Simulation summary

orthorhombic Zr10Ga2Cd3In [Fmm2, #42] by r2SCAN -> calculated density 7.258 g/cc, mean NN distance 2.857 Å, a-axis length 5.438 Å, lattice constant b 15.85 Å, cell length c 15.97 Å, average distance from Cd to its 10 nearest neighbors 3.075 Å
tetragonal Ni2Pd4AgBi [P4/mmm, #123] by r2SCAN -> calculated density 11.62 g/cc, mean NN distance 2.775 Å, a-axis length 5.604 Å, cell length c 3.912 Å, average distance from Pd to its 12 nearest neighbors 2.790 Å, average distance from Ni to its 12 nearest neighbors 2.790 Å
triclinic Si4As3NO2 [P1, #1] by HSE06 -> calculated density 3.534 g/cc, mean NN distance 1.860 Å, a-axis length 5.523 Å, lattice constant b 5.827 Å, cell length c 6.197 Å, average distance from N to its 3 nearest neighbors 1.766 Å
monoclinic SrIn [C2/m, #12] by r2SCAN -> calculated density 4.594 g/cc, mean NN distance 3.193 Å, average distance from In to its 3 nearest neighbors 3.104 Å
monoclinic Ag2Hg4InGaSe8 [Pm, #6] by r2SCAN -> calculated density 6.794 g/cc, mean NN distance 2.558 Å, a-axis length 7.438 Å, lattice constant b 8.559 Å, cell length c 7.478 Å, β angle of the conventional unit cell 109.6 °
Ta2O3 [R-3] by HSE06 -> calculated density 10.03 g/cc, mean NN distance 2.020 Å, a-axis length 8.048 Å, cell length c 14.52 Å, average distance from Ta to its 5 nearest neighbors 2.118 Å
cubic Ba2TiSnO6 [Fm-3m, #225] by HSE06 -> calculated density 6.725 g/cc, mean NN distance 2.162 Å, a-axis length 8.096 Å, average distance from Ti to its 6 nearest neighbors 1.974 Å, average distance from Sn to its 6 nearest neighbors 2.074 Å
tetragonal Sc8AsP3Sb4 [I4/mmm, #139] by r2SCAN -> calculated density 4.694 g/cc, mean NN distance 2.806 Å, a-axis length 7.973 Å, cell length c 11.29 Å, average distance from As to its 6 nearest neighbors 2.853 Å, average distance from P to its 6 nearest neighbors 2.809 Å